First-principles data

formula & case & theory & remark & ¹¹B nuclear quadrupole coupling eQV_zz/h [MHz] & Voronoi atomic spin population ρ [electrons] \\
\hline
c-boron nitride & B$_{N}$, charge +3, spin 1/2, about C1 symmetry, nucleus: B with 4 N at 1.54 to 1.55 Å, 3.53 Å from the atom with the most spin & r²SCAN on HSE06 geometries & this charge is never the stable one & 0.64 & 0.030 \\